Simulation summary

DD-PBE0 on HSE06 geometries run on ferroelectric orthorhombic HfO2, F–Sc defect pair (FO–ScHf), charge +1, spin 1/2, on the O site with 3 Hf at a mean 2.10 Å, about C1 symmetry, nucleus: O with 3 Hf at 2.06 to 2.14 Å, 2.67 Å from the atom with the most spin (remark: a lower, rearranged state exists; the electron may be partly the host's own) finished: isotropic ¹⁷O hyperfine coupling a = -5.32 MHz, axial ¹⁷O hyperfine coupling b (A∥ = a + 2b) = -7.55 MHz, quadrupole coupling eQVzz/h of ¹⁷O = 0.99 MHz, net spin on the atom (in its Voronoi cell) = 0.042 electrons
PBEsol on HSE06 geometries run on tetragonal GeO2, substitutional Mn on the Ge site (MnGe), charge 0, spin 3/2, about D2h symmetry, nucleus: O with 2 Ge at 1.87 to 1.91 Å and 1 Mn at 1.88 Å, 1.88 Å from the atom with the most spin, mean of 4 alike finished: isotropic ¹⁷O hyperfine coupling a = 0.27 MHz, axial ¹⁷O hyperfine coupling b (A∥ = a + 2b) = -3.58 MHz, quadrupole coupling eQVzz/h of ¹⁷O = 7.11 MHz, net spin on the atom (in its Voronoi cell) = 0.050 electrons
DD-PBE0 on HSE06 geometries run on low quartz (SiO2), Hf–O defect pair (Hf_Si–O_i), charge +2, spin 1, about C1 symmetry, nucleus: O with 2 Si at 1.62 Å, 2.78 Å from the atom with the most spin finished: isotropic ¹⁷O hyperfine coupling a = -2.86 MHz, axial ¹⁷O hyperfine coupling b (A∥ = a + 2b) = -1.12 MHz, quadrupole coupling eQVzz/h of ¹⁷O = -5.38 MHz, net spin on the atom (in its Voronoi cell) = 0.009 electrons
DFT-HSE06 run on theta-Al2O3 (C2/m), F on O's site next to F on O's site, charge -1, spin 1/2, on the O site with 3 Al at a mean 1.83 Å and the O site with 3 Al at a mean 1.79 Å, about C1 symmetry, nucleus: O with 4 Al at 1.79 to 2.04 Å, 3.08 Å from the atom with the most spin finished: isotropic ¹⁷O hyperfine coupling a = -55.9 MHz, axial ¹⁷O hyperfine coupling b (A∥ = a + 2b) = -5.40 MHz, quadrupole coupling eQVzz/h of ¹⁷O = -1.28 MHz, field-gradient asymmetry η = 0.45, net spin on the atom (in its Voronoi cell) = 0.048 electrons, net s spin on the atom (in its PAW sphere) = 0.006 electrons
DD-PBE0 on HSE06 geometries run on monoclinic ZrO2 (P21/c), Nb–vacancy defect pair (NbZr–VO), charge -2, spin 1/2, on the O site with 4 Zr at a mean 2.21 Å, about C1 symmetry, nucleus: O with 3 Zr at 2.04 to 2.17 Å, 3.55 Å from the atom with the most spin finished: isotropic ¹⁷O hyperfine coupling a = -6.89 MHz, axial ¹⁷O hyperfine coupling b (A∥ = a + 2b) = -2.88 MHz, net spin on the atom (in its Voronoi cell) = 0.027 electrons
DFT-HSE06 run on β-Ga2O3, Ca–Fe defect pair (CaGa–FeGa), charge -1, spin 5/2, on the Ga site with 6 O at a mean 2.00 Å and the Ga site with 6 O at a mean 2.00 Å, about C1 symmetry, nucleus: O with 2 Ga at 1.83 to 1.85 Å and 1 Fe at 1.99 Å, 1.99 Å from the atom with the most spin finished: isotropic ¹⁷O hyperfine coupling a = -15.6 MHz, axial ¹⁷O hyperfine coupling b (A∥ = a + 2b) = -1.92 MHz, quadrupole coupling eQVzz/h of ¹⁷O = 6.07 MHz, field-gradient asymmetry η = 0.15, net spin on the atom (in its Voronoi cell) = 0.095 electrons, net s spin on the atom (in its PAW sphere) = 0.009 electrons
DD-PBE0 on HSE06 geometries run on Hf1 O4 Zr1 (Pc), Mg–Sr defect pair (MgHf–SrHf), polar orthorhombic phase, Hf and Zr in alternate (001) planes, charge -1, spin 1/2, about C1 symmetry, nucleus: O with 1 O at 1.33 Å, 1 Mg at 2.04 Å, 1 Sr at 2.42 Å and 1 Zr at 2.50 Å, 1.33 Å from the atom with the most spin (remark: this charge is never the stable one) finished: isotropic ¹⁷O hyperfine coupling a = -37.3 MHz, axial ¹⁷O hyperfine coupling b (A∥ = a + 2b) = -80.1 MHz, net spin on the atom (in its Voronoi cell) = 0.437 electrons
PBEsol on HSE06 geometries run on Mg1 O1, Ti–vacancy defect pair (TiMg–VMg), charge -2, spin 1, about C2v symmetry, nucleus: O with 5 Mg at 2.07 to 2.13 Å and 1 Ti at 2.21 Å, 2.21 Å from the atom with the most spin, mean of 2 alike finished: isotropic ¹⁷O hyperfine coupling a = 0.47 MHz, axial ¹⁷O hyperfine coupling b (A∥ = a + 2b) = -1.64 MHz, quadrupole coupling eQVzz/h of ¹⁷O = -0.41 MHz, net spin on the atom (in its Voronoi cell) = 0.031 electrons
PBEsol on HSE06 geometries run on HfSiO4 (I41/amd), Si on Hf's site next to Si on Hf's site, charge +2, spin 1, about C1 symmetry, nucleus: O with 1 Si at 1.63 Å and 2 Hf at 2.12 to 2.33 Å, 4.45 Å from the atom with the most spin finished: isotropic ¹⁷O hyperfine coupling a = -3.71 MHz, axial ¹⁷O hyperfine coupling b (A∥ = a + 2b) = -6.41 MHz, quadrupole coupling eQVzz/h of ¹⁷O = -2.24 MHz, net spin on the atom (in its Voronoi cell) = 0.080 electrons
r²SCAN on HSE06 geometries run on cubic Y2O3, substitutional Cl on the O site (ClO), charge 0, spin 1/2, about C1 symmetry, nucleus: O with 4 Y at 2.23 to 2.29 Å, 3.87 Å from the atom with the most spin (remark: in a test radical the isotropic part was over 25% off the all-electron value) finished: isotropic ¹⁷O hyperfine coupling a = -15.2 MHz, axial ¹⁷O hyperfine coupling b (A∥ = a + 2b) = -2.99 MHz
r²SCAN on HSE06 geometries run on tetragonal SrTiO3, substitutional vanadium on the Ti site, charge -1, spin 1, about C1 symmetry, nucleus: O with 1 Ti at 1.84 Å, 1 V at 2.03 Å and 2 Sr at 2.67 to 2.69 Å, 2.03 Å from the atom with the most spin (remark: some of the distortion may be the host's own; in a test radical the isotropic part was over 25% off the all-electron value) finished: isotropic ¹⁷O hyperfine coupling a = 1.77 MHz, axial ¹⁷O hyperfine coupling b (A∥ = a + 2b) = 0.22 MHz
DD-PBE0 on HSE06 geometries run on rutile SnO2 (P42/mnm), substitutional Co on the Sn site (CoSn), charge 0, spin 1/2, about D2h symmetry, nucleus: O with 1 Co at 1.93 Å and 2 Sn at 2.08 to 2.09 Å, 1.93 Å from the atom with the most spin, mean of 4 alike finished: isotropic ¹⁷O hyperfine coupling a = 0.23 MHz, axial ¹⁷O hyperfine coupling b (A∥ = a + 2b) = 8.54 MHz, quadrupole coupling eQVzz/h of ¹⁷O = 8.17 MHz, net spin on the atom (in its Voronoi cell) = -0.034 electrons
PBEsol on HSE06 geometries run on zinc-blende GaP (F-43m), O on P's site next to interstitial H, charge +1, spin 1/2, about Cs symmetry, nucleus: O with 1 H at 0.99 Å and 2 Ga at 2.03 to 2.04 Å, part of the defect, 3.17 Å from the atom with the most spin (remark: this charge is never the stable one) finished: isotropic ¹⁷O hyperfine coupling a = -125 MHz, axial ¹⁷O hyperfine coupling b (A∥ = a + 2b) = -9.14 MHz, quadrupole coupling eQVzz/h of ¹⁷O = 5.50 MHz, net spin on the atom (in its Voronoi cell) = 0.064 electrons
DFT-HSE06 run on O1 Zn1, Ag–vacancy defect pair (AgZn–VZn), charge +1, spin 1, about C1 symmetry, nucleus: O with 3 Zn at 1.97 to 1.99 Å and 1 Ag at 2.25 Å, 6.25 Å from the atom with the most spin (remark: the ground state is unsure) finished: isotropic ¹⁷O hyperfine coupling a = 18.2 MHz, axial ¹⁷O hyperfine coupling b (A∥ = a + 2b) = 13.1 MHz, quadrupole coupling eQVzz/h of ¹⁷O = -3.97 MHz, field-gradient asymmetry η = 0.06, net spin on the atom (in its Voronoi cell) = -0.160 electrons, net s spin on the atom (in its PAW sphere) = -0.006 electrons
PBEsol on HSE06 geometries run on hexagonal La2O3, substitutional Ti on the La site (TiLa), charge 0, spin 1/2, about Cs symmetry, nucleus: O with 5 La at 2.45 to 2.80 Å, 3.35 Å from the atom with the most spin finished: isotropic ¹⁷O hyperfine coupling a = -0.97 MHz, axial ¹⁷O hyperfine coupling b (A∥ = a + 2b) = -0.09 MHz, quadrupole coupling eQVzz/h of ¹⁷O = 0.71 MHz, net spin on the atom (in its Voronoi cell) = 0.001 electrons
DFT-HSE06 run on bixbyite In2O3, substitutional Bi on the In site (BiIn), charge +1, spin 1/2, on the In site with 6 O at a mean 2.19 Å, about C2 symmetry, nucleus: O with 1 Bi at 2.17 Å and 3 In at 2.21 to 2.26 Å, 2.17 Å from the atom with the most spin, mean of 2 alike finished: isotropic ¹⁷O hyperfine coupling a = -64.2 MHz, axial ¹⁷O hyperfine coupling b (A∥ = a + 2b) = -23.1 MHz, quadrupole coupling eQVzz/h of ¹⁷O = -2.91 MHz, field-gradient asymmetry η = 0.63, net spin on the atom (in its Voronoi cell) = 0.135 electrons, net s spin on the atom (in its PAW sphere) = 0.008 electrons